DFT results

According to DFT-HSE06, F_{O} in orthorhombic ZnMg2O3 [Cmc2_1, #36] (Wyckoff site 4a, x = 0, y = 0.33, z = 0.89) has a transition level above valence band (+1/0) of 4.19 eV and a transition level below conduction band (+1/0) of 0.11 eV.